Computed values

r²SCAN molecular dynamics run on bare C54-TiSi2(001), recoil ejection of Ti from the surface, kick along the outward normal to the Ti atom, which has 2 Ti-Ti and 8 Ti-Si bonds to the surface and lies 0.07 Å below the highest atom, 1.57 nm² cell at 0 K, one trajectory after a recoil of 7.239 eV finished: outward z-displacement of Ti at time 9.79 fs = 0.52 Å, outward z-displacement of Ti at time 20.92 fs = 1.05 Å, outward z-displacement of Ti at time 33.46 fs = 1.59 Å, outward z-displacement of Ti at time 45.49 fs = 2.03 Å, outward z-displacement of Ti at time 62.5 fs = 2.56 Å, outward z-displacement of Ti at time 79.49 fs = 3.00 Å